With vdW-DF2, we obtain for Pt(MeCp)Me3 adsorbed on Ru(0001), with a quarter layer of O in hcp hollows (2×2) (coverage 0.99 per nm², intact) (remark: not checked against measurements; partly dissociated, with a bond stretched by over 18%) an adsorption energy, negative when adsorption is favourable of -0.33 eV.

Calculations on GeH4 on Si(111) terminated by one CH3 group per surface Si atom (adsorbed without dissociation, 0.87/nm²) with HSE06-D3//r²SCAN+rVV10 (remark: not checked against measurements) yield an adsorption energy, negative when adsorption is favourable of -0.19 eV.

Calculations on CH3NCH2 adsorbed on Al/Cu-terminated θ-CuAl2 (101) slab with r²SCAN+rVV10//rev-vdW-DF2 (remark: the same calculation in rev-vdW-DF2 missed its lab check) yield a surface binding energy of the adsorbate, E_b (negative if bound) of -1.78 eV and a formation energy w.r.t. CH4(g) + NH3(g) + H2(g) of 1.71 eV.

Calculations on SiH3(NMe2) adsorbed on Ge(110), with one H on each top Ge atom (adsorbed without dissociation, 0.74/nm²) with rev-vdW-DF2//r²SCAN+rVV10 (remark: not checked against measurements) yield an adsorption energy, negative when adsorption is favourable of -0.34 eV.

Calculations on the cyclo-CH2CH2CH2CH2CH2 adsorption structure on Ti5Si3(0001) with Si/Ti surface termination with rev-vdW-DF2 (remark: this method missed its lab check; the program warned about an electronic state) yield a surface binding energy of the adsorbate, E_b (negative if bound) of -0.64 eV and a formation energy w.r.t. CH4(g) + H2(g) of 2.82 eV.

Calculations on octafluorocyclobutane adsorbed on fluorinated monoclinic ZrO2(-111), with 18.0 F per nm² (coverage 0.75 per nm², intact) with ωB97M-V//r²SCAN+rVV10 (remark: not checked against measurements; the surface is metastable, as it has a lower form) yield an adsorption energy, negative when adsorption is favourable of -0.50 eV.

With rev-vdW-DF2, we obtain for HCHO on CH2CHCH2-precovered Rh(111) (3.0 CH2CHCH2/nm²) (in-plane cell area 1.01 nm²) (remark: this method missed its lab check on clean surfaces) a surface binding energy of the adsorbate, E_b (negative if bound) of -1.12 eV and a weakening of adsorption relative to the clean surface (positive if weaker) of 0.01 eV.

With RPBE-D3//r²SCAN+rVV10, we obtain for graphite(0001) with adsorbed WF6 (adsorbed without dissociation, 0.77/nm²) (remark: not checked against measurements) an adsorption energy, negative when adsorption is favourable of -0.39 eV.

Calculations on EtSH adsorbed on fluorinated α-Al2O3(0001), with 5.1 terminal F and 5.1 bridging F per nm² (adsorbed without dissociation, 0.73/nm²) with HSE06-D3//r²SCAN+rVV10 (remark: not checked against measurements) yield an adsorption energy, negative when adsorption is favourable of -1.04 eV.

With r²SCAN+rVV10, we obtain for AlMe2(OiPr) adsorbed on hydroxylated bixbyite In2O3(111), with 3.4 bridging OH per nm² (adsorbed without dissociation, 0.56/nm²) (remark: not checked against measurements; counts from the monomer, though the vapour can be largely dimers) an adsorption energy, negative when adsorption is favourable of -3.08 eV.

With RPBE//rev-vdW-DF2, we obtain for Al(CH3)2Cl adsorbed on (110)-oriented, Al/Ni-terminated NiAl after prior adsorption of 7.5 Cl atoms per nm² (in-plane cell area 0.94 nm²) (remark: the same calculation in rev-vdW-DF2 missed its lab check on clean surfaces; the layer rearranges into a higher form than its reference, and a lower one may exist; an adsorbed state may be short-lived) a surface binding energy of the adsorbate, E_b (negative if bound) of 1.31 eV and a weakening of adsorption relative to the clean surface (positive if weaker) of 1.57 eV.

With optB88-vdW//rev-vdW-DF2, we obtain for HF* on F-precovered Al-terminated γ-TiAl(110) (21.2 F per nm²) (in-plane cell area 1.37 nm²) (remark: the same calculation in rev-vdW-DF2 missed its lab check on clean surfaces; the surface itself rearranges; an adsorbed state may be short-lived; the layer has a lower arrangement that the search missed; may include a further rebuilding of the surface; the layer is metastable) a surface binding energy of the adsorbate, E_b (negative if bound) of -0.63 eV.

Calculations on Si3H8 adsorbed on (100)-oriented, Co/Si-terminated CoSi after prior adsorption of 3.4 CH2CHCH2 per nm² (in-plane cell area 1.17 nm²) with optB88-vdW//rev-vdW-DF2 (remark: the same calculation in rev-vdW-DF2 missed its lab check on clean surfaces; the layer rearranges into a higher form than its reference, and a lower one may exist; it may split as it lands) yield a surface binding energy of the adsorbate, E_b (negative if bound) of -1.49 eV.

With rev-vdW-DF2, we obtain for SiH4 adsorbed on Si-terminated tetragonal MoSi2(112) precovered with 8.1 Cl per nm² (1.24 nm² cell) (remark: this method missed its lab check on clean surfaces; the surface itself rearranges; the layer has a lower arrangement that the search missed; may include a further rebuilding of the surface) a surface binding energy of the adsorbate, E_b (negative if bound) of -0.25 eV and a weakening of adsorption relative to the clean surface (positive if weaker) of -0.02 eV.

With RPBE//rev-vdW-DF2, we obtain for Ti(CH3CH(CH3)O)4 adsorbed on Si-terminated C54-TiSi2(111) precovered with 4.4 I per nm² (in-plane cell area 1.82 nm²) (remark: the same calculation in rev-vdW-DF2 missed its lab check on clean surfaces) a surface binding energy of the adsorbate, E_b (negative if bound) of 0.36 eV.

With optB88-vdW//rev-vdW-DF2, we obtain for MoO2Br adsorbed on Si-terminated Mo3Si(110) with 17.7 × 10¹⁴ atoms/cm² of predeposited Si (in-plane cell area 1.35 nm²) (remark: the same calculation in rev-vdW-DF2 missed its lab check on clean surfaces; the surface itself rearranges; the search may have missed a lower arrangement of the layer) a surface binding energy of the adsorbate, E_b (negative if bound) of -3.84 eV.

Calculations on SiH2I2 adsorbed on Ru/Si-terminated CsCl-type RuSi(110) precovered with 2.1 tmm per nm² (0.97 nm² cell, tmm: trimethylenemethane) with optB88-vdW//rev-vdW-DF2 (remark: the same calculation in rev-vdW-DF2 missed its lab check on clean surfaces; the surface itself rearranges; the layer rearranges into a higher form than its reference, and a lower one may exist; it may split as it lands) yield a surface binding energy of the adsorbate, E_b (negative if bound) of -1.35 eV and a weakening of adsorption relative to the clean surface (positive if weaker) of 0.38 eV.

With ωB97M-V//r²SCAN+rVV10, we obtain for HfCp(NMe2)3 adsorbed on bare monoclinic HfO2(001) (adsorbed without dissociation, 0.95/nm²) (remark: not checked against measurements; partly dissociated, with a bond stretched by over 18%; the surface is metastable, as it has a lower form; a bond of the surface opens) an adsorption energy, negative when adsorption is favourable of -4.51 eV.

With rev-vdW-DF2//r²SCAN+rVV10, we obtain for pyridine adsorbed on α-cristobalite SiO2(101) with 4.9 OCH3 per nm² (adsorbed without dissociation, 0.61/nm²) (remark: not checked against measurements; distant slab atoms move, so it may depend on the cell's size) an adsorption energy, negative when adsorption is favourable of -0.37 eV.

Calculations on H2O2 adsorbed on Ir(111) precovered with 1.9 hfac per nm² (1.61 nm² cell, hfac: hexafluoroacetylacetonate) with optB88-vdW//rev-vdW-DF2 (remark: the same calculation in rev-vdW-DF2 missed its lab check on clean surfaces; an adsorbed state may be short-lived) yield a surface binding energy of the adsorbate, E_b (negative if bound) of -0.93 eV.

Calculations on NiCl2 adsorbed on Ni/Si-terminated NiSi(111) precovered with 6.9 Cl per nm² (1.16 nm² cell) with optB88-vdW//rev-vdW-DF2 (remark: the same calculation in rev-vdW-DF2 missed its lab check on clean surfaces; the layer rearranges into a higher form than its reference, and a lower one may exist) yield a surface binding energy of the adsorbate, E_b (negative if bound) of -2.38 eV.

Calculations on H2 on PF3-precovered Mo(110) (3.6 PF3/nm²) (in-plane cell area 1.12 nm²) with rev-vdW-DF2 (remark: this method missed its lab check on clean surfaces; it may split as it lands) yield a surface binding energy of the adsorbate, E_b (negative if bound) of -0.48 eV.

With RPBE-D3//r²SCAN+rVV10, we obtain for WCl5 adsorbed at the bare (110) facet of GaAs (adsorbed without dissociation, 0.74/nm²) (remark: the same calculation in r2SCAN+rVV10 missed its lab check) an adsorption energy, negative when adsorption is favourable of -1.65 eV.

With RPBE//rev-vdW-DF2, we obtain for SiH3Cl on Si-terminated tetragonal WSi2(112) in the presence of preadsorbed fluorine (12.1 × 10¹⁴ atoms/cm²) (in-plane cell area 1.24 nm²) (remark: the same calculation in rev-vdW-DF2 missed its lab check on clean surfaces; the surface itself rearranges; an adsorbed state may be short-lived; the layer has a lower arrangement that the search missed; the search may have missed a lower arrangement of the layer; may include a further rebuilding of the surface) a surface binding energy of the adsorbate, E_b (negative if bound) of 0.16 eV and a weakening of adsorption relative to the clean surface (positive if weaker) of 0.02 eV.

With optB88-vdW//rev-vdW-DF2, we obtain for SiH3N(CH3)2 on NbSi2(10-12) with Si termination and an Br precoverage of 6.5 per nm² (in-plane cell area 1.53 nm²) (remark: the same calculation in rev-vdW-DF2 missed its lab check on clean surfaces; the surface itself rearranges) a surface binding energy of the adsorbate, E_b (negative if bound) of -0.55 eV.

Calculations on CH3* on Si-terminated NiSi2(111) precovered by CH2CHCH2* at 5.2 nm⁻² (in-plane cell area 1.15 nm²) with rev-vdW-DF2 (remark: this method missed its lab check on clean surfaces; the surface itself rearranges; the layer has a lower arrangement that the search missed; the search may have missed a lower arrangement of the layer) yield a surface binding energy of the adsorbate, E_b (negative if bound) of -2.22 eV and a weakening of adsorption relative to the clean surface (positive if weaker) of 0.49 eV.

Calculations on PH3 on clean Cu(110) (adsorbed without dissociation, 0.93/nm²) with vdW-DF2 (remark: the same calculation in r2SCAN+rVV10 missed its lab check) yield an adsorption energy, negative when adsorption is favourable of -0.61 eV.

With vdW-DF2, we obtain for C2H6 on clean Pd(111) (adsorbed without dissociation, 0.95/nm²) (remark: the same calculation in r2SCAN+rVV10 missed its lab check) an adsorption energy, negative when adsorption is favourable of -0.26 eV.

With r²SCAN+rVV10, we obtain for GaMe3 adsorbed on GaN(10-10), with one OH on each top Ga and one H on each top N (adsorbed without dissociation, 1.01/nm²) (remark: not checked against measurements) an adsorption energy, negative when adsorption is favourable of -1.05 eV.

With r²SCAN+rVV10, we obtain for PH3 on the clean zb-ZnS(110) surface (adsorbed without dissociation, 0.82/nm²) (remark: this method missed its lab check) an adsorption energy, negative when adsorption is favourable of -0.81 eV.

Calculations on H2 on Si-terminated IrSi(011) (cell axes b < a < c) pre-covered with 12.7 F/nm² (in-plane cell area 1.57 nm²) with r²SCAN+rVV10//rev-vdW-DF2 (remark: the same calculation in rev-vdW-DF2 missed its lab check on clean surfaces; the surface itself rearranges; the layer rearranges into a lower form than its reference; an adsorbed state may be short-lived; the layer has a lower arrangement that the search missed; the search may have missed a lower arrangement of the layer; may include a further rebuilding of the surface; the layer is metastable) yield a surface binding energy of the adsorbate, E_b (negative if bound) of -0.04 eV and a weakening of adsorption relative to the clean surface (positive if weaker) of 0.03 eV.

With RPBE//rev-vdW-DF2, we obtain for AlH3(N(CH3)3) adsorbed on Al-terminated RuAl(100) precovered with 5.6 Cl per nm² (1.07 nm² cell) (remark: the same calculation in rev-vdW-DF2 missed its lab check on clean surfaces; the search may have missed a lower arrangement of the layer) a surface binding energy of the adsorbate, E_b (negative if bound) of -2.02 eV and a weakening of adsorption relative to the clean surface (positive if weaker) of -0.75 eV.